Computed values

C14H16N2O6 (space group No. 2), under 4 GPa pressure
functional: HSE06+D3(BJ)
calculated energy band gap: 2.25 eV

NbPd2 (space group Immm), +2.4% biaxial strain in the (001) plane
functional: DFT-r2SCAN
calculated energy band gap: 0.00 eV